Within RPBE on rescaled r2SCAN geometries, P$_{i}$ in HfN (Fm$\bar{3}$m) (P on the N site with the host atom pushed off it, p(P2) = 1 bar, assuming no compound formation) (remark: not checked against measurements; the small cell strains the interstitial, raising its energy) is found to have a log10 of the solubility in P atoms per host atom (100 °C) of -75.5, a log10 of the solubility in P atoms per host atom (400 °C) of -43.9 and a log10 of the solubility in P atoms per host atom (800 °C) of -29.2.
Interstitial P in IrSi (Pnma) (P takes a site of Si and pushes that atom out, under 1 bar of P2, if no compound forms) was studied in RPBE on rescaled r2SCAN geometries (remark: not checked against measurements; the lowest interstitial has a host atom off its site, which may take a high barrier to reach; in the undisturbed crystal it would dissolve less, bind to vacancies more strongly and perhaps move faster), where its log10 of the solubility in P atoms per host atom (100 °C) equals -22.9, its log10 of the solubility in P atoms per host atom (400 °C) equals -14.7 and its log10 of the solubility in P atoms per host atom (800 °C) equals -10.8.